DFT results

r2SCAN gives one impact of a neutral 50 eV Ne atom on clean Si(100)-p(2×2) with buckled dimers (incident along the normal, on a line that passes 1.79 Å from Si at the top and 0.84 Å from Si 1.4 Å below the top, slab at 0 K) (remark: not checked against measurements; not converged with the k-mesh; one trajectory, not a mean) a net energy change after the Ne impact: relaxed slab with the Ne plus whatever left it at rest, minus pristine slab plus free Ne of 9.73 eV.
r2SCAN+rVV10 on r2SCAN geometries gives one impact of a neutral 25 eV Cl atom on rearranged form of amorphous Si3N4 with F and NH (incident along the normal, on a line that passes 1.77 Å from H 0.7 Å above the top and 1.30 Å from N at the top, slab at 0 K) (remark: not checked against measurements; a longer run might end differently; one trajectory, not a mean; a learned potential made the glass) a net energy change after the Cl impact: relaxed slab with the Cl plus whatever left it at rest, minus pristine slab plus free Cl of -0.96 eV.
r2SCAN+rVV10 on r2SCAN geometries predicts that one impact of a neutral 5 eV Cl atom on bare TiN(100) (incident along the normal, aimed at a point 0.1 Å from the highest Ti atom, on a line that passes 0.10 Å from Ti 0.2 Å below the top and 0.10 Å from N 2.2 Å below the top, slab at 0 K) (remark: not checked against measurements; one trajectory, not a mean) has a net energy change after the Cl impact: relaxed slab with the Cl plus whatever left it at rest, minus pristine slab plus free Cl of -4.15 eV.
RPBE on r2SCAN geometries predicts that one impact of a neutral 50 eV Ar atom on α-quartz SiO2(0001) with 9.7 geminal silanols per nm², after adding 5.6 HF per nm² (incident along the normal, aimed at a point 0.1 Å from the highest Si atom, on a line that passes 0.63 Å from O 3.1 Å above the top and 0.63 Å from H 2.6 Å above the top, slab at 0 K) (remark: not checked against measurements; a longer run might end differently; one trajectory, not a mean) has a total-energy difference, final state (relaxed slab, departed species at rest) minus initial state (undisturbed slab, free projectile) of 0.66 eV.
RPBE on r2SCAN geometries gives one impact of a neutral 50 eV Ar atom on hydroxylated (-111) surface of monoclinic HfO2, with 2.3 terminal and 2.3 bridging OH per nm², after 4.6 OH per nm² have been exchanged for F (incident along the normal, aimed at a point 0.1 Å from the highest Hf atom, on a line that passes 1.88 Å from F 0.6 Å above the top and 0.10 Å from Hf 0.4 Å below the top, slab at 0 K) (remark: not checked against measurements; the pseudopotentials make the closest collision's repulsion too high; one trajectory, not a mean; too near zero to tell its sign) a total-energy difference, final state (relaxed slab, departed species at rest) minus initial state (undisturbed slab, free projectile) of -0.07 eV.
RPBE on r2SCAN geometries gives one impact of a neutral 35 eV Ar atom on Mo(110)-(2×1)-O, 0.5 ML O in threefold hollow sites (incident along the normal, aimed at a point 0.1 Å from the highest Mo atom, on a line that passes 1.77 Å from O 1.1 Å above the top and 1.78 Å from O 1.1 Å above the top, slab at 0 K) (remark: not checked against measurements; one trajectory, not a mean) a total-energy difference, final state (relaxed slab, departed species at rest) minus initial state (undisturbed slab, free projectile) of 0.36 eV.
PBEsol on r2SCAN geometries gives one impact of a neutral 15 eV He atom on bare W(100) (incident along the normal, on a line that passes 1.86 Å from W at the top and 1.91 Å from W at the top, slab at 0 K) (remark: not checked against measurements; a longer run might end differently; one trajectory, not a mean; too near zero to tell its sign) a net energy change after the He impact: relaxed slab with the He plus whatever left it at rest, minus pristine slab plus free He of -0.03 eV.